DFT results

| Formula | Case | Method | Result |
|---|---|---|---|
| trisilicon tetranitride (Si$_3$N$_4$) | primary knock-on nitrogen atom, single run in a 182-atom β-Si$_3$N$_4$ supercell at 0 K, primary knock-on atom on a threefold axis with 3 Si nearest neighbours, launched with 32.6 eV roughly 3° off [11$\bar{2}$0], 22° from head-on with one of them, on a line missing the N atom 4.8 Å ahead by 0.2 Å | r²SCAN molecular dynamics | number of vacant N sites left 1; number of vacant Si sites left 0.00; number of atoms left out of place (interstitial, shifted or on another element's site) 1; number of atoms that took a like atom's site 1; final distance of the struck atom from its site 2.4 Å |
| disilicon dinitride oxide (Si$_2$N$_2$O) | primary knock-on oxygen atom, sinoite phase, lattice parameters c < b < a, knock-on atom bound to 2 Si, supercell of 200 atoms at 0 K, launched with 10.9 eV in the [-0.25 0.08 -1] direction, 75° from head-on toward a bonded neighbour, Si atom 4.8 Å ahead and 0.5 Å off the launch line, single run | r²SCAN molecular dynamics | number of vacant N sites left 0.00; number of vacant O sites left 1; number of vacant Si sites left 0.00; number of atoms left out of place (interstitial, shifted or on another element's site) 1; number of atoms that took a like atom's site 0.00; final distance of the struck atom from its site 2.2 Å |